Computed values

clean In-adatom InN(0001)-(2×2) surface, neutral Zn atom on In's site, cell cross-section 1.30 nm² parallel to the surface by r2SCAN+rVV10 (remark: this method missed its lab check; includes a rearrangement of the surface; the polar slab has an unscreened field; the reference's carrier lies at the surface, so it depends on that one's depth) -> E_seg (atomic layer 5 → adatom-bearing site in layer 1, negative = favorable) -0.83 eV